{"formula": "NaMgAs", "sg": "#129", "case": "holes in the valence band", "xc": "HSE06 + spin-orbit coupling", "maximum PF/τ at 300 K [×10¹⁰ W/(m K² s)]": 17, "maximum PF/τ at 600 K [×10¹⁰ W/(m K² s)]": 41, "maximum PF/τ at 900 K [×10¹⁰ W/(m K² s)]": 60}